Computed values

crystal, space group, system, theory, remark, surface energy γ [J m⁻²]
TiV₃, Cmcm, "(001) surface plane, 4.2 Å thick film", vdW-DF-C09, doubtful: it includes the strain energy of another functional's geometry, 2.61
vacancy-ordered double perovskite cesium tellurium bromide, -, "(111) surface plane, 6.3 Å thick film", PBEsol, -, 0.06